First-principles data

## HfZr2 (P-62m)
DFT-r2SCAN results
interband ε2 (3 eV): 18
interband ε2 (5 eV): 7.7

## NiZn2 (Cmcm)
DFT-r2SCAN results
interband ε2 (3 eV): 19
interband ε2 (5 eV): 9.2

## HfRuPdGa (I-4m2)
DFT-r2SCAN results
interband ε2 (0.5 eV): 25
interband ε2 (0.75 eV): 17
interband ε2 (1 eV): 15
interband ε2 (1.25 eV): 18
interband ε2 (1.5 eV): 19
interband ε2 (2 eV): 18

## SrRuAl11 (C2/m)
DFT-r2SCAN results
interband ε2 (0.5 eV): 112
interband ε2 (0.75 eV): 79
interband ε2 (1 eV): 63
interband ε2 (1.25 eV): 49
interband ε2 (1.5 eV): 39
interband ε2 (2 eV): 31